Computed values

rhombohedral Na1 O3 Os1 [R3̄]
functional: DFT (PBE)
magnetisation μ0M in PBE: 0.00 T

tetragonal F5 Rb1 Re1 [P4/mmm]
functional: DFT (PBE)
magnetisation μ0M in PBE: 0.00 T